Simulation summary

[HSE06] SrMg6Sn2 [P4/mmm], Sb substituting for Sn, 1 in 8 (remark: doubtful): density of states within about 0.4 eV of the Fermi level = 0.316 states/eV per atom